DFT results

Sr2TcO4 [I4/mmm], (001) surface, 12.8 Å film
functional: r2SCAN+rVV10
remark: doubtful: it includes the strain energy of another functional's geometry
surface energy σ: 1.0 J/m2